Computed values

PET-OMat-S (machine-learned potential) predicts that tetragonal Ga2InSb3 [I-4m2] has a G_VRH of 22.51 GPa, an aggregate Young's modulus Y (VRH) of 56.86 GPa, an elastic stiffness coefficient c11 of 72.81 GPa, an elastic stiffness coefficient c12 of 15.87 GPa, an elastic stiffness coefficient c13 of 30.64 GPa and an elastic stiffness coefficient c33 of 60.29 GPa.